Computed values

ZrO₂:Y,Gd (P21/c monoclinic), Y on 3.12% and Gd on 3.12% of cation sites, compensating vacancies on 1.56% of O sites, unstressed, disorder represented by a single Zr₃₀YGdO₆₃ quasirandom cell
functional: r²SCAN+rVV10
Born effective charge Z* of Y (average): 3.95 e
Born effective charge Z* of Zr (average): 5.27 e
Born effective charge Z* of Gd (average): 3.95 e
Born effective charge Z* of O (average): -2.63 e

(Y, W) co-doped monoclinic HfO₂ (P21/c) with 12.5% Y and 6.25% W on the cation sites, unstressed, disorder represented by a single Hf₂₆Y₄W₂O₆₄ quasirandom cell
functional: r²SCAN+rVV10
Born effective charge Z* of Y (average): 3.97 e
Born effective charge Z* of Hf (average): 5.17 e
Born effective charge Z* of W (average): 6.65 e
Born effective charge Z* of O (average): -2.56 e